Q: What does LDA give for Hf2SnS5Se (space group Cm) (remark: doubtful: it includes the strain energy of another functional's geometry)?
A: The ΔE_mix vs. Cm Hf3S5Se and Cm Sn3S5Se is 24.60 meV per atom.

Task: estimate the HSE06+D3 result for HfSn2S5Se (space group Cm).
Answer: ΔE_mix vs. Cm Hf3S5Se and Cm Sn3S5Se 29.05 meV per atom